Calculated properties

Formula  Symmetry  Case  Method  Remark  Result
PbZn7S7Se  P3m1  -  PBEsol+D3(BJ)  -  mean atomic volume 20 Å^3/atom
Ga5Al2As4P3  R3m, #160  -  DFT-PBEsol  -  formation energy from the elements -0.4 eV atom⁻¹
Hf3Ti2S5Se5  Cm, #8  (010)-plane biaxial strain: -3%, cell clamped out of plane  HISS  -  computed lowest direct band-gap energy E_dir 0.869 eV
Ga4Al3In3P4Sb6  Cm, #8  -  hybrid DFT (HSE06)  -  computed E_gap 0.6 eV
LaCoZn3  Pm-3m  -  mTASK  -  DOS within ~0.2 eV of E_F 0.528 states/eV per atom; spin polarisation near the Fermi level -11.71 %; highest spin moment of any atom 1.414 μB
Co4PdCu  P-6, #174  ε_[11-20] = +1.6%, uniaxial  EAM (force field)  -  mean atomic volume 12 Å^3/atom
LiZn2GaS4  I-42m, #121  -  hybrid DFT (HSE06)  -  computed E_gap 3.7 eV
TaW2Sn  Ama2, #40  -  vdW-DF-cx  doubtful: it includes the strain energy of another functional's geometry  formation energy from the elements 0.2 eV atom⁻¹
LaIrSbO6  P312  -  PBEsol+U+SOC  -  computed E_gap 0.0 eV
Mg2ScVO6  R3, #146  -  WC  -  mean atomic volume 10 Å^3/atom
UIrAl  P-62m, #189  -  DFT (r2SCAN)  doubtful  formation energy from the elements -0.8 eV atom⁻¹
hcp Cu  -  +4.5% (0001) biaxial strain  DFT (r2SCAN)  without LO-TO splitting  highest phonon wavenumber at q = 0 (without LO–TO splitting) 259 cm^-1
W5VN6  P3m1, #156  -  MACE-MPA-0 (machine-learned potential)  doubtful: the cell is unstable against strain in DFT  B_0 197 GPa
La2NiCuSi4  Amm2, #38  -2.4% (001) biaxial strain  DFT (r2SCAN)  -  DOS within ~0.2 eV of E_F 0.275 states/eV per atom; strain-induced change in total energy 12.29 meV/atom; mean biaxial stress (tension positive) -4.528 GPa
Fe7Al  I4/mmm  -  MEAM (force field)  -  elastic stiffness coefficient c44 114.8 GPa; Poisson's ratio (Hill) 0.282; v_L (polycrystal) 6.075 km s⁻¹; transverse sound velocity v_t of the polycrystalline aggregate 3.346 km s⁻¹; Debye temperature Θ_D from the average sound velocity 485.9 K
ordered Zr0.375Hf0.625Si  Pm, #6  -  DFT (r2SCAN)  -  ρ_calc 8.407 g/cm³; ⟨d_NN⟩ 2.584 Å; lattice constant a 6.915 Å; lattice parameter b 3.780 Å; lattice parameter c 10.51 Å; conventional unit cell angle β 90.05 degrees
Hg2Zn3S2Te3  R3m, #160  -  MACE-MPA-0 (machine-learned potential)  -  Hill-averaged shear modulus G_H 16.23 GPa; isotropic Young's modulus in the Voigt–Reuss–Hill (VRH) scheme 43.28 GPa; elastic stiffness coefficient c11 66.15 GPa; elastic stiffness coefficient c12 32.82 GPa; elastic stiffness coefficient c13 26.58 GPa; elastic stiffness coefficient c33 85.08 GPa
BaZrO3  R-3, #148  -  rigid-ion Morse (force field)  -  B_0 105 GPa
MnP-type MoAs  Pnma  -0.75% uniaxial strain along [010]  PET-MAD-S 1.6 (machine-learned potential)  -  mean atomic volume 16 Å^3/atom
Be2Zn5S7  R3m, #160  +2% (0001) biaxial strain  PBEsol+D4  -  mean atomic volume 18 Å^3/atom
Cu2Se3  Immm  -  hybrid DFT (HSE06)  -  DOS within ~0.2 eV of E_F 0.203 states/eV per atom
Zr3Bi2Sb  Cmcm, #63  ε_[010] = -1.5%, uniaxial  DFT-PBEsol  -  mean atomic volume 24 Å^3/atom
PbVS3  Cmc2_1, #36  opposite spins on successive (001) layers  DFT (r2SCAN)  -  highest spin moment of any atom 0.895 μB
Ta2Co2SiGe  Pm, #6  -  MACE-MPA-0 (machine-learned potential)  -  mean atomic volume 15 Å^3/atom
Cd7HgSeTe7  Pmm2  -  BLYP  -  computed E_gap 0.3 eV
ordered PbGe0.75Sn0.25  Cmm2, #35  -  DFT (r2SCAN)  -  lattice constant a 8.684 Å; lattice parameter b 9.188 Å; lattice parameter c 6.713 Å; ρ_calc 7.226 g/cm³; ⟨d_NN⟩ 2.672 Å; shortest Sn–neighbor distance in the first coordination shell 2.692 Å
HgCdSTe  R3m  -2% biaxial strain in the (0001) plane  DFT (r2SCAN)  -  mean atomic volume 30 Å^3/atom
Li2MnCl4  I-4, #82  magnetic ordering: UUD  PBEsol+SOC  -  magnetic moment 0.2 μB per atom
HfZr3Ni2Ge2Si2  Cm, #8  (010)-plane biaxial strain: -4.5%, cell clamped out of plane  DFT-PBEsol  -  computed E_gap 0.0 eV
InAlTeSe2  Cm  -  PET-OMat-S+D3(BJ) (machine-learned potential)  -  Hill-averaged shear modulus G_H 13.63 GPa; isotropic Young's modulus in the Voigt–Reuss–Hill (VRH) scheme 35.53 GPa; Poisson's ratio (Hill) 0.304
half-Heusler TiPtGe  -  [001], [110] shear strain component = +3.6%  hybrid DFT (HSE06)  -  computed E_gap 1.5 eV
HgMnSeTe  P3m1, #156  lattice fixed to that of HgZnSeTe  DFT (r2SCAN)  -  ⟨d_NN⟩ 2.637 Å; average distance from the Mn site to its 4 nearest neighbors 2.650 Å